formula & symmetry & system & functional & remark & result \\
\hline
tetragonal SrPtZnAl$_{2}$ & I4mm & - & AM05+SOC & doubtful: it includes the strain energy of another functional's geometry & formation energy -0.56 eV per atom \\
orthorhombic InAlAsSb & Pmm2 & - & r2SCAN & - & unit-cell edge length a 4.305 Å; b 4.352 Å; lattice parameter c 6.135 Å; density ρ 4.889 g/cc; mean NN distance 2.590 Å; distance from aluminum to the closest atom in its first coordination shell 2.519 Å \\
orthorhombic ZrSi$_{3}$C$_{4}$ & Amm2 & - & MVS & - & directional harmonic mean hole mass ⟨1/m$_{h}$*⟩⁻¹ 1.271 m_0 \\
orthorhombic Ga$_{2}$S$_{3}$ & Imm2 & - & r2SCAN & - & Debye temperature Θ$_{D}$ from the average sound velocity 318.2 K \\
tetragonal Y$_{2}$FeZnC & P4/mmm & +1.2% uniaxial strain along [110] & r2SCAN & without LO-TO splitting & ω$_{max}$(Γ) 719 cm⁻¹ \\
InAlPAs & R3m & at 2 GPa & GLLB-SC & - & computed smallest direct gap 2.485 eV \\
trigonal La$_{3}$N$_{2}$S & P-3m1 & - & r2SCAN & - & DOS near E$_{F}$ (about ±0.2 eV) 0.242 states/eV per atom; intraband plasma frequency ω$_{p}$ (isotropic average) 3.288 eV; Drude plasma frequency for light polarized in the basal plane 3.880 eV; Drude ħω_p (c-axis component) 1.524 eV; ⟨ρλ⟩ (orientational average) 28.48 10⁻¹⁶ Ω m²; basal-plane ρλ 20.61 10⁻¹⁶ Ω m² \\
monoclinic Cu$_{2}$GaBTe$_{2}$Se$_{2}$ & C2 & - & HSE06 & - & volume per atom 22.1 Å3/atom \\
Ti3V3C2N4 & P3m1 & - & HSE06 & - & volume per atom 9.0 Å3/atom \\
tetragonal CaCo$_{2}$BP & I4mm & - & r2SCAN & - & 300 K lattice-scattering resistivity in the basal plane 19.09 μΩ·cm; c-axis electron-phonon resistivity at 300 K 13.83 μΩ·cm; electron-phonon coupling strength λ 0.178; mean free path l$_{e}$ of conduction electrons at 300 K 11.51 nm \\
Sn2O3 & C2/m & - & HSE06+D3(BJ) & - & computed energy band gap 1.92 eV \\
monoclinic Na$_{2}$Sn$_{2}$O$_{5}$ & C2/m & - & r2SCAN & - & average of the 5 shortest interatomic distances from the Sn site 2.033 Å \\
cubic HfPdZn$_{2}$ & F-43m & - & HSE06 & without LO-TO splitting & ω$_{max}$(Γ) 182 cm⁻¹ \\
CsMgInBr2Cl4 & C2 & - & HSE06 & - & computed smallest direct gap 4.751 eV \\
tetragonal PrAgO & P4/nmm & - & PBEsol+SOC & - & total magnetic moment per atom 0.65 μB/atom \\
orthorhombic ZrRuPtZn & Pmmm & - & r²SCAN+rVV10 & - & volume per atom 15.4 Å3/atom \\
tetragonal Ba$_{2}$Mg & I4/mmm & - & WC & - & DOS near E$_{F}$ (about ±0.2 eV) 1.247 states/eV per atom; average band velocity magnitude at E$_{F}$ 3.307 10⁵ m/s \\
rhombohedral ScAl$_{3}$N$_{4}$ & R3m & - & HSE06 & - & computed smallest direct gap 4.461 eV \\
rhombohedral Mn$_{2}$YBiO$_{6}$ & R3 & - & PBEsol & - & B$_{0}$ 144 GPa \\
tetragonal Sc$_{4}$NbV$_{3}$Si$_{4}$ & I-42m & - & PBEsol & - & total magnetic moment per atom 0.10 μB/atom \\
Hf2AlC MAX phase & P63/mmc & on the lattice of Hf2GaC & PBEsol & without LO-TO splitting & ω$_{max}$(Γ) 617 cm⁻¹ \\
rhombohedral Ge$_{2}$S$_{3}$ & R-3 & - & r²SCAN+rVV10 & - & computed smallest direct gap 0.640 eV \\
tetragonal NaScSe$_{2}$ & I-42d & - & r2SCAN & doubtful: it relaxed to a cell whose proportions differ from the given one's by over 8% & static relative permittivity 7.1 \\
tetragonal EuFeCoP$_{2}$ & I-4m2 & - & MACE-MPA-0 (machine-learned potential) & - & single-crystal elastic constant C44 86.07 GPa; Poisson's ratio ν$_{H}$ in the Hill approximation 0.194; aggregate compressional wave velocity V$_{P}$ 5.056 km/s; polycrystalline shear wave velocity 3.116 km/s; Debye temperature Θ$_{D}$ from the average sound velocity 417.1 K \\
trigonal NbMo$_{2}$Se$_{2}$Te$_{4}$ & P3m1 & at 3 GPa & HSE06 & - & computed energy band gap 0.00 eV \\
tetragonal Ba$_{3}$InO$_{5}$ & I4/mcm & - & PBEsol & - & formation energy -2.16 eV per atom \\
MgHgS2 & Cm & - & r2SCAN & - & unit-cell edge length a 7.139 Å; b 3.791 Å; lattice parameter c 7.164 Å; density ρ 5.413 g/cc; mean NN distance 2.419 Å; ∠(a, c) of the conventional cell 113.9 degrees \\
tetragonal CuZn$_{2}$Al & I-4m2 & - & HSE06 & - & Debye temperature Θ$_{D}$ from the average sound velocity 170.9 K \\
monoclinic Na$_{2}$LiTaSSe$_{3}$ & Cm & - & SCAN & doubtful: it includes the strain energy of another functional's geometry & energy of mixing ΔE$_{mix}$ (reference states: Li$_{3}$TaSSe$_{3}$ and Na$_{3}$TaSSe$_{3}$, both in space group R3m) -3.018 meV atom⁻¹ \\
ZrIrRhIn & I-4m2 & - & MACE-MPA-0 (machine-learned potential) & without LO-TO splitting & ω$_{max}$(Γ) 196 cm⁻¹ \\
Cs2ZrBr5I & I4mm & +0.8% biaxial strain in the (100) plane & r2SCAN & - & volume per atom 39.1 Å3/atom \\
trigonal ScIn$_{2}$N$_{3}$ & P-3m1 & -2.25% biaxial strain in the (0001) plane & r²SCAN+rVV10 & - & total energy per atom referenced to zero strain 18.67 meV atom⁻¹; half-trace of the in-plane stress tensor (compression negative) -10.95 GPa \\